DFT results

At the PBEsol ΔSCF on r2SCAN+rVV10 geometries level, a surface Al atom (bonded to 3 N, and to C of the adsorbate; 1.6 Å below the adsorbate-free surface's top heavy atom) beside reacted ZnEt2 (split into C2H5Zn (on F) and C2H5 (on Al)) on AlN(0001), with three F for every four top Al atoms (coverage 1.00 per nm²) (remark: its lab check passed, but had no case like this; the slab has an unscreened polarization field; the slab's own field lowers the top's lines by roughly 0.55 eV against the substrate's; its calibration, in a metal, may not carry over; other products may be lower) shows an Al 2p3/2 binding energy (referenced to the vacuum level of the adsorbate-free surface, calibrated to one measured line) of 79.02 eV. According to PBEsol ΔSCF on r2SCAN+rVV10 geometries, a surface Al atom (bonded to 8 Al, and to F of the adsorbate; 0.4 Å above the adsorbate-free surface's top heavy atom) beside reacted NF3 (split into N (on Al) and 3 × F (on Al)) on bare Al(111) (coverage 0.91 per nm²) (remark: its lab check passed, but had no case like this; other products may be lower) has an Al 2p3/2 BE (vs. EF, one-point calibration to experiment) of 73.18 eV and a ΔEB(Al 2p3/2) relative to the substrate line of 0.54 eV. At the r2SCAN ΔSCF on r2SCAN+rVV10 geometries level, an Al atom (bonded to 3 C, and to O of the surface) of intact adsorbed Al2Me6 on hydroxylated alpha-phase Al2O3 (0001) with 15.3 × 10¹⁴ bridging OH groups per cm² (coverage 0.73 per nm²) (remark: its lab check passed, but had no case like this; partly dissociated, with a bond stretched by over 18%; its calibration, in a metal, may not carry over) shows an Al 2p3/2 binding energy (referenced to the vacuum level of the adsorbate-free surface, calibrated to one measured line) of 77.20 eV. According to HSE06 ΔSCF on r2SCAN+rVV10 geometries, an Al atom (in C6H18AlN3; bonded to 3 N, and to Ge of the surface) of reacted Al(NMe2)3 (inserted into a surface Ge-Si bond) on (100)-oriented Si0.5Ge0.5 in the 2×1 dimer reconstruction with one chemisorbed H at every dimer atom (coverage 0.82 per nm²) (remark: its lab check passed, but had no case like this; one random arrangement of the alloy; its calibration, in a metal, may not carry over; other products may be lower) has an Al 2p3/2 binding energy (referenced to the vacuum level of the adsorbate-free surface, calibrated to one measured line) of 77.59 eV.